DFT-HSE06 run on monoclinic Be2HgSe4Zn (space group Cm) finished: calculated band gap = 2.1 eV
GLLB-SC run on monoclinic CuMgS2Tl (space group P2/c), at a pressure of 1.5 GPa finished: calculated band gap = 3.6 eV
B3LYP run on orthorhombic Li2Se3Sn (space group Imm2) finished: calculated band gap = 2.1 eV
DFT-HSE06 run on hexagonal NiRu5 (space group P-6m2), uniaxially strained by +3.6% along [1-100], zero transverse strain finished: calculated band gap = 0.0 eV
DFT-HSE06 run on trigonal C4TaTi2W (space group P3m1), lattice fixed to that of TaWMo2C4 finished: calculated band gap = 0.0 eV
DFT-HSE06 run on TaVB4 (space group P6/mmm) finished: calculated band gap = 0.0 eV
MN15 run on orthorhombic MgSeTe2Zn2 (space group Imm2), strained +4.5% in shear between [100] and [010] finished: calculated band gap = 3.5 eV
PBEsol+DMFT run on tetragonal Co2IrZn (space group P4/mmm) finished: calculated band gap = 0.0 eV
mTASK run on Cu3TaS2Te2 (space group Cmm2) finished: calculated band gap = 1.8 eV
PBEsol+DMFT run on trigonal KRhSe2 (space group P-3m1) finished: calculated band gap = 1.2 eV
r2SCAN+D3(BJ) run on orthorhombic Cu2HgSe2Te2Zr (space group Fmm2), -1% (100) biaxial strain finished: calculated band gap = 0.3 eV
DFT-HSE06 run on B1 silver chloride, -0.8% [111] uniaxial strain (remark: doubtful: the pseudopotential, basis or grid may have caused an error) finished: calculated band gap = 1.8 eV [observed: unstrained AgCl (face-centred cubic, Fm-3m): band gap = 3.3 eV]
rVV10 run on hexagonal ReSTe (space group P-6m2) finished: calculated band gap = 0.0 eV
DFT-PBEsol run on monoclinic Cu2HgSSnTe3 (space group Cm) finished: calculated band gap = 0.0 eV
DFT-HSE06 run on trigonal AsB2In2P3 (space group P3m1) finished: calculated band gap = 0.0 eV
optB88-vdW run on monoclinic Ca2Co3FeP2Si2 (space group C2), +2.4% (001) biaxial strain finished: calculated band gap = 0.0 eV
HISS run on ScMnAsO (space group P4/nmm) finished: calculated band gap = 0.0 eV
DFT-PBEsol run on orthorhombic AlAs2B (space group Pmm2) finished: calculated band gap = 0.0 eV
rVV10 run on tetragonal CoGaNi2 (space group P4/mmm), -1% [001] uniaxial strain finished: calculated band gap = 0.0 eV
HSE12s run on hexagonal AlCd (space group P-6m2), 3/3 superlattice finished: calculated band gap = 0.0 eV
DFT-HSE06 run on tetragonal CdCu2O2S2Sr2 (space group I4/mmm) finished: calculated band gap = 1.2 eV
DFT-HSE06 run on rhombohedral Al2B2GaP5 (space group R3m), lattice fixed to that of GaAl2B2As5 finished: calculated band gap = 1.6 eV
DFT-PBEsol run on monoclinic Se2SnTe2Ti (space group C2) finished: calculated band gap = 0.0 eV
DFT-HSE06 run on monoclinic FeOP (space group P2_1/c) (remark: doubtful) finished: calculated band gap = 1.6 eV
DD-r2SCANH run on Li2AgInCl6 (space group R3) finished: calculated band gap = 5.2 eV
rVV10 run on monoclinic C2F6S (space group P2_1/m), at a pressure of 4 GPa finished: calculated band gap = 4.0 eV
MS1 run on hexagonal Ga2Ir3Sr (space group P6/mmm) finished: calculated band gap = 0.0 eV
PBEsol+D3 run on orthorhombic CaGa2Te4 (space group Cccm) finished: calculated band gap = 0.3 eV
v2-sregTM run on cubic Os2SnTi (space group Fm-3m) finished: calculated band gap = 0.0 eV
HSE03 run on rhombohedral InNZn2 (space group R-3m) finished: calculated band gap = 0.0 eV
DFT-r2SCAN run on cubic FNa3Te (space group Pm-3m) finished: calculated band gap = 3.1 eV
PBE0-1/3 run on SO3 (space group P21/c), +3% biaxial strain in the (010) plane finished: calculated band gap = 9.3 eV